compound; space group; system; method; result
Ga4Se3S; No. 156; -3.6% (0001) biaxial strain, out-of-plane dimension fixed; PBE+D3(BJ); "E_strain 26.63 meV atom⁻¹; average in-plane stress (σ_xx + σ_yy)/2 (tensile > 0) -5.222 GPa"
SnSiO4; No. 65; biaxially strained by -3% in the (001) plane; SCAN; average volume per atom 9.5 Å³ per atom
AuCuCd2Pb2; No. 22; uniaxial strain ∥ [001]: -1.5%; PBE; average volume per atom 23.0 Å³ per atom
HfTiSi3Ge; Cm; -; PET-OMat-S (machine-learned potential); compression modulus 122 GPa